Ba5RhAu2 in Pbam, neutral barium vacancy (next to 2 Rh), vs. pure elements, 32 atoms/cell
functional: HSE06
remark: doubtful: it includes the strain energy of another functional's geometry
formation energy: 1.37 eV

VMo2TaS8 in P3m1, neutral tantalum antisite on the molybdenum site (site 2 of 2), vs. pure elements, 36 atoms/cell
functional: rVV10
formation energy: -0.53 eV

uraninite (UO2), neutral native oxygen interstitial, O-rich limit, 24-atom supercell
functional: SCAN+rVV10
remark: doubtful: it includes the strain energy of another functional's geometry
formation energy: -2.15 eV

Ni2CuAl2 in R3m, neutral aluminum vacancy (next to 6 Al, 3 Cu and 3 Ni), vs. pure elements, 35 atoms/cell
functional: SevenNet-0 (machine-learned potential)
formation energy: 1.14 eV

La5CoSn in P4/mmm, neutral tin antisite on the cobalt site, vs. pure elements, 28 atoms/cell
functional: MACE-MPA-0 (machine-learned potential)
formation energy: -0.94 eV

La2Ni4GaSi3 in P-4m2, neutral gallium antisite on the silicon site (4-fold site), vs. pure elements, 30 atoms/cell
functional: r2SCAN
formation energy: 0.36 eV

Ca3HfPd4 in P4/mmm, neutral C interstitial, 32-atom cell, from the pure elements
functional: r2SCAN
remark: doubtful
formation energy: 0.13 eV

Lu5Ge3C in P63/mcm, neutral Ge-on-C antisite, 36-atom cell, from the pure elements
functional: PBEsol
formation energy: 0.16 eV